First-principles data

At the RPBE//rev-vdW-DF2 level, the decomposition SiClF* → SiF* + Cl* over MnP-structured RhSi (011), Si termination, axes b < a < c shows an ETS − EIS, with the adsorbed reactant as initial state of 0.33 eV.

At the r2SCAN on r2SCAN+rVV10 geometries level, a C atom (bonded to 3 H and C) of intact adsorbed EtSH on bare Cu(111) (coverage 1.14 per nm²) (remark: the hole is probably overscreened in this small cell) shows a final-state Bader charge of C, including the core-hole charge of -1.13 e and a gain in QTAIM electron population of the adsorbate due to the core hole (exaggerates the charge transfer) of 0.40.

At the a mean-field microkinetic model on r2SCAN+rVV10//rev-vdW-DF2 (worse than guessing on published processes) level, Rh deposition on a Rh(111) substrate by thermal ALD with sequential exposures to Rh(C5H5)(1,3-C4H6), O2 and finally H2 (doses: 10 Pa for 2 s then 100 Pa for 10 s then 100 Pa for 10 s, with 5 s purges) (remark: this model missed its lab check; the precursor already loosens a ligand as it lands; the model has no sink for the precursor's carbon, so any that stays limits growth; the slab's lower magnetic state isn't used; no growth of Rh; that may be false, as this functional puts deposition too far uphill) shows a net Rh atom uptake per ALD cycle at 100 °C of 0.00 atoms/nm².

At the HSE06 on r2SCAN+rVV10 geometries level, cubic (zinc blende) GaN with 12.5 cation% substitutional Mg and compensating N vacancies (4.17% of N sites) (stress-free, one quasi-random Ga42Mg6N46 cell) (remark: not checked against measurements) shows a ΔE_VBM with respect to the wurtzite phase (aligned at anion sites) of -0.08 eV and a ΔCBM vs. wurtzite, anion alignment of 0.21 eV.